AuInSn in P42/mmc, #131 by DFT (LDA) -> lowest optical phonon frequency at Γ (imaginary shown as negative) 49.98 cm^-1
Fe2Ga2S5 in P-3m1, #164, +1.2% strain applied along the [11-20] axis by DFT (LDA) (remark: not the ground state) -> electronic DOS in a window of about ±0.2 eV centered on the Fermi energy 0.926 states/eV per atom, spin polarization ratio near the Fermi energy -65.91 %, maximum atom-resolved spin moment 3.094 Bohr magnetons
RuGa2 in Fddd, #70, biaxially strained by +1.5% in the (001) plane by WC -> total energy per atom referenced to zero strain 5.543 meV per atom, mean in-plane stress σ∥ (positive = tensile) 4.102 GPa
LiCdAlTe3 in Cm, #8 by WC -> mean atomic volume 31.0 Å³ per atom
ZrPt2S2Se4 in C2/m, #12 by BEEF-vdW (remark: doubtful: it includes the strain energy of another functional's geometry) -> ΔHf -0.61 eV per atom
PbMg3SeTe3 in P3m1, #156 by PET-MAD-S 1.6 (machine-learned potential) -> lowest optical phonon frequency at Γ (imaginary shown as negative) -34.59 cm^-1
LaPdSi in P-6m2, #187, +1.2% strain applied along the [1-100] axis by r²SCAN-L -> electronic DOS in a window of about ±0.2 eV centered on the Fermi energy 0.793 states/eV per atom, average vF 3.603 10⁵ m/s, total energy per atom referenced to zero strain 0.312 meV per atom, uniaxial stress (+ tensile, − compressive) 1.017 GPa
InGa3As2Sb2 in Pm by PET-OMAD-S (machine-learned potential) -> compression modulus 53 GPa